Calculated properties

We ran HLE16 on the (11-20) surface of TlCdSbBr6 (P312) (10.7 Å film) and found that its ionization energy is 8.4 eV.
We ran DFT-r2SCAN on a thin film exposing the (001) face of MoCo$_2$ (t$_{film}$ ≈ 8 Å, surface ∥ parent {0001}_hex, Ru replacing the outermost Co) and found that its work function is 5.1 eV.
When Cs$_2$SnCl$_4$Br$_2$(100) surface (I4/mmm) (thickness t = 3.8 Å) is calculated with DFT-HSE06, the average nearest-neighbor distance is 2.729 Å, the slab thickness d between the centres of the outermost atoms is 3.438 Å and the minimum distance between any two atoms is 2.461 Å.
When $\mathrm{Co_{Si}}$ (next to 1 Ge, 2 Si and 1 Sn) in Si$_4$Ge$_3$Sn (Cmm2) (1 out of 16) is calculated with DFT (LDA) (remark: doubtful: it includes the strain energy of another functional's geometry), the substitution energy E$_{sub}$ is 1.3 eV.
When neutral $\mathrm{Zr_{Sc}}$ (site 3 of 4) in Sc$_9$ZrAl$_2$ (P4/mmm) (24-atom cell, μ$_i$ = μ$_i$(pure element)) is calculated with PET-OMat-S (machine-learned potential), the energy of formation is 0.0 eV.
We ran DFT-r2SCAN on a neutral Ag-on-Al antisite in Co2NiAgAl4 (Cmmm) (32-atom cell, from the pure elements) and found that its energy of formation is 1.6 eV.
When $\mathrm{Hg_{Al}}$ (next to 7 Al and 5 W) in W$_2$MoAl$_8$ (C2/m) (1 out of 24) is calculated with DFT-HSE06, the substitution energy E$_{sub}$ is 2.3 eV.
When the (110) surface of WRu2Al (Fm-3m) (4.3 Å film) is calculated with DFT-r2SCAN, the work function is 4.8 eV.
When Ti$_2$Ni (Cmcm) is calculated with DFT-r2SCAN, the average DOS within approximately ±0.4 eV of the Fermi level is 0.955 states/eV per atom.
When the (110) surface of MgTaIr2 (P4/mmm) (4.2 Å film) is calculated with DFT-r2SCAN, the surface energy σ is 2.1 J m-2.
When neutral $\mathrm{Va_{Ge}}$ (site 3 of 6) in SnGe$_3$ (R3m) (32-atom cell, Ge-rich growth conditions) is calculated with r2SCAN+SOC (remark: doubtful: it includes the strain energy of another functional's geometry), the energy of formation is 2.4 eV.
When Ba$_2$Ga$_3$Si(11$\bar{2}$0) surface (P$\bar{6}$m2) (thickness t = 6.5 Å) is calculated with r2SCAN+SOC (remark: doubtful: it includes the strain energy of another functional's geometry), the surface energy σ is 0.8 J m-2.
We ran DFT-HSE06 on $\mathrm{Pb_{Sn}}$ in Sr$_5$Pd$_2$Sn (Fmmm) (1 out of 4) and found that its average DOS within approximately ±0.4 eV of the Fermi level is 0.488 states/eV per atom.
We ran SCAN+rVV10 on Cd substituting for Bi in rhombohedral Bi (R-3m) (1 in 32) and found that its average DOS within approximately ±0.4 eV of the Fermi level is 0.291 states/eV per atom.
When BaN$_3$Cl (P2$_1$/m) is calculated with DFT-HSE06, the computed energy gap is 5.4 eV.
When a sheet of Sb2S2Te (R3m) (2 layers) is calculated with HSE06+D3(BJ), the conduction-band effective mass is 0.16 m_e.
We ran DFT-r2SCAN on ScMnGe (I4/mmm) and found that its total magnetic moment per atom is 1.3 Bohr magnetons per atom.
We ran DFT-r2SCAN on a (100) film of TiPt3 (about 8 Å thick, with Ir for the outermost Pt) and found that its work function is 4.8 eV.
When NbMo15 (Pm-3m) is calculated with BEEF-vdW, the average DOS within approximately ±0.4 eV of the Fermi level is 0.629 states/eV per atom.
We ran MACE-MPA-0 (machine-learned potential) on SmScGe (I4/mmm) and found that its volume is 24 A^3/atom.
We ran DFT-HSE06 on BaAg$_2$SnS$_2$Se$_2$(100) surface (C2) (thickness t = 12.3 Å) and found that its computed smallest valence-to-conduction band gap at the same k-point is 1.702 eV.
We ran MVS on Ga$_2$AlN$_2$P (P6$_3$mc) and found that its average DOS within approximately ±0.4 eV of the Fermi level is 0.032 states/eV per atom.
When $\mathrm{Pd_{Rh}}$ in Sr$_2$Rh$_2$Ga$_3$ (C2/m) (1 out of 8) is calculated with HISS (remark: doubtful: the cells may differ in a second way, such as a distortion that only some of them made, so their differences needn't come from the stated change), the average DOS within approximately ±0.4 eV of the Fermi level is 0.303 states/eV per atom.
When $\mathrm{Fe_{Ni}}$ in K2NiF4-type Rb$_2$NiF$_4$ (1 out of 4) is calculated with DFT-HSE06, the computed electronic gap between occupied and empty levels is 3.525 eV, the total spin magnetic moment of the cell is 2 Bohr magnetons and the highest spin moment of any atom is 3.558 Bohr magnetons.